Simulation summary

According to HSEsol, Ti2N (space group P-3m1) has a density of states within about 0.2 eV of the Fermi level of 0.726 states/eV per atom and a mean Fermi velocity of 2.980 10⁵ m/s. At the PET-OMat-S (machine-learned potential) level, tetragonal LiFeI₄ (space group #82) (remark: not the ground state) shows a volume of 43 Å³ per atom.